Formula & Symmetry & Functional & Remark & E_f [eV atom⁻¹] & lab value \\
\hline
ordered Ta0.5Nb0.5P & Pc & SevenNet-l3i5+D3(BJ) (machine-learned potential) & - & -1.05 & - \\
Co4 Cu3 Hf8 Rh1 & I4/mmm & DFT (r2SCAN) & - & -0.37 & - \\
TaIrGe & F-43m & PET-MAD-S 1.6 (machine-learned potential) & - & -0.67 & - \\
Ba1 Pd1 Si1 & P213 & MS-B86bl & doubtful: it includes the strain energy of another functional's geometry & -0.70 & - \\
thorium chloride & I41/a & r²SCAN+SOC & - & -2.52 & formation enthalpy = -1186.8 kJ/mol (tetragonal, 298 K) \\
Ni1 Ru2 Y3 & P4/mmm & DFT (PBEsol) & - & -0.31 & - \\
In1 Ni1 Y1 & P-62m & DFT (PBEsol) & - & -0.55 & - \\
Ir1 Li2 Si3 & P63/mmc & hybrid DFT (HSE06) & doubtful: it includes the strain energy of another functional's geometry & -0.53 & - \\